- CoPt3Al6 (space group P3m1), neutral Al vacancy (site 1 of 6), 30-atom cell: PBE density of states within about 0.4 eV of the Fermi level 0.432 states/eV per atom
- WO2 (space group Cmcm), neutral W vacancy, 24-atom cell: PBEsol density of states within about 0.4 eV of the Fermi level 0.828 states/eV per atom
- Ti3Mo3C2N4 (space group P3m1), O substituting for N (site 1 of 4), 8.33% O: LDA density of states within about 0.4 eV of the Fermi level 0.442 states/eV per atom
- Ti$_3$MoAl$_8$ (space group Imm2): LDA density of states within about 0.4 eV of the Fermi level 0.558 states/eV per atom
- LaIn$_3$ (space group Pm$\bar{3}$m), Sb atom occupying an In lattice site, 16.7% Sb-doped: PBE density of states within about 0.4 eV of the Fermi level 0.572 states/eV per atom
- Pt$_2$PdNiSi$_4$ (space group Pm), Au atom occupying a Pt lattice site (next to 2 Pd, 2 Pt and 6 Si), 12.5% Au-doped: PBEsol density of states within about 0.4 eV of the Fermi level 0.288 states/eV per atom
- beta-cobalt metal, neutral interstitial H atom, 27-atom simulation cell: r2SCAN density of states within about 0.4 eV of the Fermi level 0.716 states/eV per atom, spin polarisation near the Fermi level -65.50 %, net spin moment of the cell 49.19 μB, largest spin moment on one atom 1.958 μB
- NbWSe$_4$ (space group P$\bar{6}$m2), Mo atom occupying a W lattice site, 1 out of 4: GFN1-xTB (tight binding) density of states within about 0.4 eV of the Fermi level 0.543 states/eV per atom
- AuZnP$_3$ (space group C2/m): PBE density of states within about 0.4 eV of the Fermi level 0.260 states/eV per atom
- MoReS$_2$Te$_2$ (space group Imm2), N atom occupying a S lattice site (next to 1 Mo and 2 Re), 12.5% N-doped: r2SCAN (remark: doubtful: the average over energy may be far from the value at the Fermi level itself, and can even change the other way) density of states within about 0.4 eV of the Fermi level 0.425 states/eV per atom
- NbWS$_2$Se$_2$ (space group P$\bar{6}$m2): GFN1-xTB (tight binding) density of states within about 0.4 eV of the Fermi level 0.578 states/eV per atom
- TiTaNbC$_3$ (space group Pm), neutral C-site vacancy (site 3 of 6), 24-atom simulation cell: PBEsol density of states within about 0.4 eV of the Fermi level 0.335 states/eV per atom
- HfRu2IrO8 (space group P2/m), N substituting for O (next to 2 Ir and 1 Ru), 6.25% N: PBE density of states within about 0.4 eV of the Fermi level 0.561 states/eV per atom
- Zr$_2$N (space group P4$_2$/mnm), Sn atom occupying a Zr lattice site, 1 out of 16: r2SCAN density of states within about 0.4 eV of the Fermi level 0.469 states/eV per atom
- CoNi$_3$Si$_2$ (space group Pmc2$_1$): r2SCAN density of states within about 0.4 eV of the Fermi level 0.488 states/eV per atom
- NbSnSe$_4$ (space group P$\bar{3}$m1), neutral Se-site vacancy (next to 3 Sn), 24-atom simulation cell: r2SCAN+D3(BJ) density of states within about 0.4 eV of the Fermi level 0.368 states/eV per atom